rhombohedral CdInPSe [R3m] was studied in HSE06 + spin-orbit coupling, where its σa/τ (undoped, 900 K) equals 0.0016 ×10¹⁸ per Ω m s and its relaxation-time-normalized electrical conductivity of the undoped crystal parallel to the c axis at 900 K equals 0.0014 ×10¹⁸ per Ω m s.
Within r²SCAN + spin-orbit coupling, delafossite AgRhO2 (remark: The undoped crystal's own electrons and holes change the coefficient by 10 μV/K or more up to 10¹⁸ per cm³ at 600 K and up to 10¹⁹ at 900 K, and the second set's often at heavier doping and lower temperature too. Those values, of which some even have their sign reversed, hang on the gap, and on giving electrons and holes the same relaxation time. r2SCAN usually makes a gap too narrow. HSE06 gives these bands a gap of 2.12 eV) is found to have a σa/τ (undoped, 600 K) of 0.0078 ×10¹⁸ per Ω m s, a σa/τ (undoped, 900 K) of 0.22 ×10¹⁸ per Ω m s, a relaxation-time-normalized electrical conductivity of the undoped crystal parallel to the c axis at 600 K of 0.0086 ×10¹⁸ per Ω m s and a relaxation-time-normalized electrical conductivity of the undoped crystal parallel to the c axis at 900 K of 0.24 ×10¹⁸ per Ω m s.
Within r²SCAN + spin-orbit coupling, orthorhombic CaCuScTe2Se [Cmcm] (remark: The undoped crystal's own electrons and holes change the coefficient by 10 μV/K or more up to 10¹⁸ per cm³ at 600 K and up to 10¹⁹ at 900 K, and the second set's often at heavier doping and lower temperature too. Those values hang on the gap, and on giving electrons and holes the same relaxation time. r2SCAN usually makes a gap too narrow. HSE06 gives these bands a gap of 0.84 eV) is found to have a relaxation-time-normalized electrical conductivity of the undoped crystal parallel to the c axis at 300 K of 0.00019 ×10¹⁸ per Ω m s, a relaxation-time-normalized electrical conductivity of the undoped crystal parallel to the c axis at 600 K of 0.030 ×10¹⁸ per Ω m s and a relaxation-time-normalized electrical conductivity of the undoped crystal parallel to the c axis at 900 K of 0.20 ×10¹⁸ per Ω m s.
Within r²SCAN + spin-orbit coupling, NbIrS4 [Pmn21] (remark: The undoped crystal's own electrons and holes change the coefficient by 10 μV/K or more up to 10¹⁸ per cm³ at 300 K, up to 10²⁰ at 600 K and up to 10²⁰ at 900 K, and the second set's often at heavier doping and lower temperature too. Those values, of which some even have their sign reversed, hang on the gap, and on giving electrons and holes the same relaxation time. r2SCAN usually makes a gap too narrow. HSE06 gives these bands a gap of 0.85 eV) is found to have a σa/τ (undoped, 300 K) of 0.0082 ×10¹⁸ per Ω m s, a σa/τ (undoped, 600 K) of 0.72 ×10¹⁸ per Ω m s, a σa/τ (undoped, 900 K) of 3.9 ×10¹⁸ per Ω m s, an intrinsic b-axis conductivity per unit relaxation time (σb/τ) at T = 300 K of 0.0028 ×10¹⁸ per Ω m s, an intrinsic b-axis conductivity per unit relaxation time (σb/τ) at T = 600 K of 0.17 ×10¹⁸ per Ω m s and an intrinsic b-axis conductivity per unit relaxation time (σb/τ) at T = 900 K of 0.62 ×10¹⁸ per Ω m s.
trigonal Ba2Zn2O2TeSe [P3m1] was studied in r²SCAN + spin-orbit coupling, where its intrinsic σ/τ at 600 K equals 3e-05 ×10¹⁸ per Ω m s and its intrinsic σ/τ at 900 K equals 0.0025 ×10¹⁸ per Ω m s.
AgPSe3F6 [C2/m] was studied in r²SCAN + spin-orbit coupling, where its largest principal value of the undoped σ/τ tensor at 900 K equals 3.7e-05 ×10¹⁸ per Ω m s, its σ/τ (no doping, second principal direction, T = 900 K) equals 2.8e-05 ×10¹⁸ per Ω m s and its undoped electrical conductivity over relaxation time along the third principal axis at 900 K equals 1.9e-05 ×10¹⁸ per Ω m s.
Within r²SCAN + spin-orbit coupling, monoclinic CuBS2 [P21] (remark: The undoped crystal's own electrons and holes change the coefficient by 10 μV/K or more up to 10¹⁸ per cm³ at 900 K, and the second set's often at heavier doping and lower temperature too. Those values hang on the gap, and on giving electrons and holes the same relaxation time. r2SCAN usually makes a gap too narrow. HSE06 gives these bands a gap of 1.96 eV) is found to have a largest principal value of the undoped σ/τ tensor at 600 K of 0.00027 ×10¹⁸ per Ω m s, a largest principal value of the undoped σ/τ tensor at 900 K of 0.023 ×10¹⁸ per Ω m s, a σ/τ (no doping, second principal direction, T = 600 K) of 0.00016 ×10¹⁸ per Ω m s, a σ/τ (no doping, second principal direction, T = 900 K) of 0.012 ×10¹⁸ per Ω m s, an undoped electrical conductivity over relaxation time along the third principal axis at 600 K of 8.2e-05 ×10¹⁸ per Ω m s and an undoped electrical conductivity over relaxation time along the third principal axis at 900 K of 0.0061 ×10¹⁸ per Ω m s.
Within r²SCAN + spin-orbit coupling, orthorhombic yttrium niobium rhodium antimonide (YNbRh2Sb2) [Pmn21] (remark: The undoped crystal's own electrons and holes change the coefficient by 10 μV/K or more up to 10¹⁸ per cm³ at 600 K and up to 10¹⁹ at 900 K, and the second set's often at heavier doping and lower temperature too. Those values hang on the gap, and on giving electrons and holes the same relaxation time. HSE06 gives these bands a gap of 1.07 eV) is found to have a σa/τ (undoped, 600 K) of 0.0074 ×10¹⁸ per Ω m s, a σa/τ (undoped, 900 K) of 0.14 ×10¹⁸ per Ω m s, an intrinsic b-axis conductivity per unit relaxation time (σb/τ) at T = 600 K of 0.0011 ×10¹⁸ per Ω m s, an intrinsic b-axis conductivity per unit relaxation time (σb/τ) at T = 900 K of 0.023 ×10¹⁸ per Ω m s, a relaxation-time-normalized electrical conductivity of the undoped crystal parallel to the c axis at 600 K of 0.0070 ×10¹⁸ per Ω m s and a relaxation-time-normalized electrical conductivity of the undoped crystal parallel to the c axis at 900 K of 0.13 ×10¹⁸ per Ω m s.
Within r²SCAN + spin-orbit coupling, GeAs4Se7 [P-3m1] (remark: The undoped crystal's own electrons and holes change the coefficient by 10 μV/K or more up to 10¹⁹ per cm³ at 600 K and up to 10²⁰ at 900 K, and the second set's often at heavier doping and lower temperature too. Those values, of which some even have their sign reversed, hang on the gap, and on giving electrons and holes the same relaxation time. r2SCAN usually makes a gap too narrow. HSE06 gives these bands a gap of 0.66 eV) is found to have an intrinsic σ/τ at 300 K of 0.00040 ×10¹⁸ per Ω m s, an intrinsic σ/τ at 600 K of 0.087 ×10¹⁸ per Ω m s and an intrinsic σ/τ at 900 K of 0.61 ×10¹⁸ per Ω m s.
scheelite-type AgTcO4 [I41/a] was studied in r²SCAN + spin-orbit coupling, where its σa/τ (undoped, 900 K) equals 0.00077 ×10¹⁸ per Ω m s and its relaxation-time-normalized electrical conductivity of the undoped crystal parallel to the c axis at 900 K equals 0.00026 ×10¹⁸ per Ω m s.
Within r²SCAN + spin-orbit coupling, tetragonal lanthanum rhenium oxide (La2ReO5) [I4/m] (remark: The undoped crystal's own electrons and holes change the coefficient by 10 μV/K or more up to 10¹⁹ per cm³ at 900 K, and the second set's often at heavier doping and lower temperature too. Those values hang on the gap, and on giving electrons and holes the same relaxation time. r2SCAN usually makes a gap too narrow. HSE06 gives these bands a gap of 1.98 eV) is found to have a σa/τ (undoped, 600 K) of 5.8e-05 ×10¹⁸ per Ω m s, a σa/τ (undoped, 900 K) of 0.0029 ×10¹⁸ per Ω m s, a relaxation-time-normalized electrical conductivity of the undoped crystal parallel to the c axis at 600 K of 0.00042 ×10¹⁸ per Ω m s and a relaxation-time-normalized electrical conductivity of the undoped crystal parallel to the c axis at 900 K of 0.023 ×10¹⁸ per Ω m s.
monoclinic copper indium molybdenum oxide (CuInMo2O8) [C2/c] was studied in HSE06 + spin-orbit coupling, where its largest principal value of the undoped σ/τ tensor at 600 K equals 0.00019 ×10¹⁸ per Ω m s, its largest principal value of the undoped σ/τ tensor at 900 K equals 0.013 ×10¹⁸ per Ω m s, its σ/τ (no doping, second principal direction, T = 600 K) equals 0.00013 ×10¹⁸ per Ω m s, its σ/τ (no doping, second principal direction, T = 900 K) equals 0.0082 ×10¹⁸ per Ω m s, its undoped electrical conductivity over relaxation time along the third principal axis at 600 K equals 8e-05 ×10¹⁸ per Ω m s and its undoped electrical conductivity over relaxation time along the third principal axis at 900 K equals 0.0060 ×10¹⁸ per Ω m s.
HgGa2Se2 [R-3m] was studied in HSE06 + spin-orbit coupling, where its intrinsic σ/τ at 900 K equals 0.00026 ×10¹⁸ per Ω m s.
Within r²SCAN + spin-orbit coupling, LiMoS2 [P-1] (remark: The undoped crystal's own electrons and holes change the coefficient by 10 μV/K or more up to 10¹⁹ per cm³ at 900 K, and the second set's often at heavier doping and lower temperature too. Those values hang on the gap, and on giving electrons and holes the same relaxation time. r2SCAN usually makes a gap too narrow. HSE06 gives these bands a gap of 1.59 eV) is found to have an intrinsic σ/τ at 600 K of 0.00025 ×10¹⁸ per Ω m s and an intrinsic σ/τ at 900 K of 0.014 ×10¹⁸ per Ω m s.
rhombohedral ordered In0.5Al0.5O [R-3m] was studied in HSE06 + spin-orbit coupling, where its intrinsic σ/τ at 300 K equals 0.0092 ×10¹⁸ per Ω m s, its intrinsic σ/τ at 600 K equals 0.78 ×10¹⁸ per Ω m s and its intrinsic σ/τ at 900 K equals 4.0 ×10¹⁸ per Ω m s.
Hf2Ru3Sb2 [R3m] was studied in r²SCAN + spin-orbit coupling (remark: The undoped crystal's own electrons and holes change the coefficient by 10 μV/K or more up to 10¹⁸ per cm³ at 600 K and up to 10¹⁹ at 900 K, and the second set's often at heavier doping and lower temperature too. Those values hang on the gap, and on giving electrons and holes the same relaxation time. HSE06 gives these bands a gap of 1.05 eV), where its intrinsic σ/τ at 600 K equals 0.034 ×10¹⁸ per Ω m s and its intrinsic σ/τ at 900 K equals 0.55 ×10¹⁸ per Ω m s.
monoclinic scandium iridium carbide (Sc3IrC4) [C2/m] was studied in r²SCAN + spin-orbit coupling (remark: The undoped crystal's own electrons and holes change the coefficient by 10 μV/K or more up to 10²¹ per cm³ at 300 K, up to 10²¹ at 600 K and up to 10²¹ at 900 K, and the second set's often at heavier doping and lower temperature too. Those values hang on the overlap, and on giving electrons and holes the same relaxation time. r2SCAN can close a real gap), where its undoped electrical conductivity over relaxation time along the third principal axis at 300 K equals 23 ×10¹⁸ per Ω m s, its undoped electrical conductivity over relaxation time along the third principal axis at 600 K equals 29 ×10¹⁸ per Ω m s and its undoped electrical conductivity over relaxation time along the third principal axis at 900 K equals 33 ×10¹⁸ per Ω m s.
rhombohedral yttrium indium sulfide (YInS2) [R3m] was studied in HSE06 + spin-orbit coupling, where its σa/τ (undoped, 900 K) equals 0.00087 ×10¹⁸ per Ω m s and its relaxation-time-normalized electrical conductivity of the undoped crystal parallel to the c axis at 900 K equals 0.0016 ×10¹⁸ per Ω m s.
orthorhombic BaLaAuTe2Se [Cmcm] was studied in r²SCAN + spin-orbit coupling (remark: The undoped crystal's own electrons and holes change the coefficient by 10 μV/K or more up to 10¹⁸ per cm³ at 900 K, and the second set's often at heavier doping and lower temperature too. Those values hang on the gap, and on giving electrons and holes the same relaxation time. r2SCAN usually makes a gap too narrow. HSE06 gives these bands a gap of 1.31 eV), where its σa/τ (undoped, 600 K) equals 0.00015 ×10¹⁸ per Ω m s, its σa/τ (undoped, 900 K) equals 0.010 ×10¹⁸ per Ω m s, its intrinsic b-axis conductivity per unit relaxation time (σb/τ) at T = 600 K equals 8.4e-05 ×10¹⁸ per Ω m s, its intrinsic b-axis conductivity per unit relaxation time (σb/τ) at T = 900 K equals 0.0056 ×10¹⁸ per Ω m s, its relaxation-time-normalized electrical conductivity of the undoped crystal parallel to the c axis at 600 K equals 5.4e-05 ×10¹⁸ per Ω m s and its relaxation-time-normalized electrical conductivity of the undoped crystal parallel to the c axis at 900 K equals 0.0035 ×10¹⁸ per Ω m s.
Within HSE06 + spin-orbit coupling, monoclinic ordered BaTe0.5Se2.5 [Cm] is found to have a largest principal value of the undoped σ/τ tensor at 600 K of 0.00082 ×10¹⁸ per Ω m s, a largest principal value of the undoped σ/τ tensor at 900 K of 0.038 ×10¹⁸ per Ω m s, a σ/τ (no doping, second principal direction, T = 600 K) of 0.00057 ×10¹⁸ per Ω m s, a σ/τ (no doping, second principal direction, T = 900 K) of 0.031 ×10¹⁸ per Ω m s, an undoped electrical conductivity over relaxation time along the third principal axis at 600 K of 4.8e-05 ×10¹⁸ per Ω m s and an undoped electrical conductivity over relaxation time along the third principal axis at 900 K of 0.0026 ×10¹⁸ per Ω m s.
orthorhombic erbium tungsten carbide (ErWC2) [Pnma] was studied in r²SCAN + spin-orbit coupling (remark: The undoped crystal's own electrons and holes change the coefficient by 10 μV/K or more up to 10²¹ per cm³ at 300 K, up to 10²¹ at 600 K and up to 10²¹ at 900 K, and the second set's often at heavier doping and lower temperature too. Those values, of which some even have their sign reversed, hang on the overlap, and on giving electrons and holes the same relaxation time. r2SCAN can close a real gap), where its relaxation-time-normalized electrical conductivity of the undoped crystal parallel to the c axis at 300 K equals 190 ×10¹⁸ per Ω m s, its relaxation-time-normalized electrical conductivity of the undoped crystal parallel to the c axis at 600 K equals 190 ×10¹⁸ per Ω m s and its relaxation-time-normalized electrical conductivity of the undoped crystal parallel to the c axis at 900 K equals 180 ×10¹⁸ per Ω m s.
Within HSE06 + spin-orbit coupling, monoclinic Sb2OTe2 [C2/m] is found to have an undoped electrical conductivity over relaxation time along the third principal axis at 300 K of 0.0038 ×10¹⁸ per Ω m s, an undoped electrical conductivity over relaxation time along the third principal axis at 600 K of 0.26 ×10¹⁸ per Ω m s and an undoped electrical conductivity over relaxation time along the third principal axis at 900 K of 1.3 ×10¹⁸ per Ω m s.
rhombohedral Bi2GeSe4 [R-3m] was studied in HSE06 + spin-orbit coupling, where its intrinsic σ/τ at 300 K equals 0.0011 ×10¹⁸ per Ω m s, its intrinsic σ/τ at 600 K equals 0.092 ×10¹⁸ per Ω m s and its intrinsic σ/τ at 900 K equals 0.60 ×10¹⁸ per Ω m s.
Within HSE06 + spin-orbit coupling, triclinic PtSi3P2 [P1] is found to have a largest principal value of the undoped σ/τ tensor at 600 K of 0.00039 ×10¹⁸ per Ω m s, a largest principal value of the undoped σ/τ tensor at 900 K of 0.021 ×10¹⁸ per Ω m s, a σ/τ (no doping, second principal direction, T = 600 K) of 0.00032 ×10¹⁸ per Ω m s, a σ/τ (no doping, second principal direction, T = 900 K) of 0.016 ×10¹⁸ per Ω m s, an undoped electrical conductivity over relaxation time along the third principal axis at 600 K of 8.9e-05 ×10¹⁸ per Ω m s and an undoped electrical conductivity over relaxation time along the third principal axis at 900 K of 0.0060 ×10¹⁸ per Ω m s.